Computed values

According to MACE-MPA-0+D3(BJ) (machine-learned potential), hexagonal Ca₅As₃H [P6₃/mcm, #193] has a volume per atom of 22.3 Å³/atom.